Calculated properties

* La4TiN5 in #79: r2SCAN plasma frequency 2.63 eV, rms band velocity at the Fermi level 4.49 ×10⁵ m/s, ρ_0 × λ 32.6 ×10⁻¹⁶ Ω m², smallest principal plasma frequency 2.42 eV, highest plasma frequency ω_p in any direction 3.02 eV, resistivity scaling figure of merit ρλ for the best axis 24.4 ×10⁻¹⁶ Ω m²
* SrZnGe in P-6m2: r2SCAN plasma frequency 2.71 eV, rms band velocity at the Fermi level 4.44 ×10⁵ m/s, ρ_0 × λ 35.0 ×10⁻¹⁶ Ω m², smallest principal plasma frequency 1.85 eV, highest plasma frequency ω_p in any direction 3.05 eV, resistivity scaling figure of merit ρλ for the best axis 29.9 ×10⁻¹⁶ Ω m²
* Ba2Ca in Pnma: r2SCAN plasma frequency 1.16 eV, rms band velocity at the Fermi level 1.72 ×10⁵ m/s, ρ_0 × λ 68.7 ×10⁻¹⁶ Ω m², smallest principal plasma frequency 1.03 eV, highest plasma frequency ω_p in any direction 1.34 eV, resistivity scaling figure of merit ρλ for the best axis 52.0 ×10⁻¹⁶ Ω m²
* L10 MnGa in P4/mmm: r2SCAN plasma frequency 3.68 eV, rms band velocity at the Fermi level 4.72 ×10⁵ m/s, ρ_0 × λ 18.9 ×10⁻¹⁶ Ω m², smallest principal plasma frequency 3.13 eV, highest plasma frequency ω_p in any direction 4.59 eV, resistivity scaling figure of merit ρλ for the best axis 12.2 ×10⁻¹⁶ Ω m²
* Mg2PtCu3 in #166: r2SCAN plasma frequency 5.07 eV, rms band velocity at the Fermi level 7.46 ×10⁵ m/s, ρ_0 × λ 15.3 ×10⁻¹⁶ Ω m², smallest principal plasma frequency 3.56 eV, highest plasma frequency ω_p in any direction 5.68 eV, resistivity scaling figure of merit ρλ for the best axis 12.7 ×10⁻¹⁶ Ω m²
* Ho6Mn23 in #225: r2SCAN plasma frequency 1.63 eV, rms band velocity at the Fermi level 2.06 ×10⁵ m/s, ρ_0 × λ 42.1 ×10⁻¹⁶ Ω m², degree of spin polarization of the current 85 %
* Cr3Mn in P4/mmm: r2SCAN plasma frequency 3.59 eV, rms band velocity at the Fermi level 3.75 ×10⁵ m/s, ρ_0 × λ 15.3 ×10⁻¹⁶ Ω m², smallest principal plasma frequency 2.87 eV, highest plasma frequency ω_p in any direction 3.90 eV, resistivity scaling figure of merit ρλ for the best axis 13.3 ×10⁻¹⁶ Ω m²
* Y5Zn in #12: r2SCAN plasma frequency 2.02 eV, rms band velocity at the Fermi level 2.12 ×10⁵ m/s, ρ_0 × λ 27.8 ×10⁻¹⁶ Ω m², smallest principal plasma frequency 1.58 eV, highest plasma frequency ω_p in any direction 2.57 eV, resistivity scaling figure of merit ρλ for the best axis 18.3 ×10⁻¹⁶ Ω m²